First-principles data

According to DFT-r2SCAN, Ca₂Pd₃O₈ [R3̄m] (remark: without LO-TO splitting) has a highest Γ-point phonon frequency of 615 cm-1.